At the MVS level, TiPtS2Te2 (P3m1) shows a N(E) within ~0.2 eV of EF of 0.499 states/eV per atom, a spin polarization near the Fermi level of 69.07 % and a largest single-site spin moment (m_max) of 0.250 μB.
At the optB88-vdW level, tetragonal RuMoSi (I4mm) shows a cell volume per atom of 14 Å³/atom.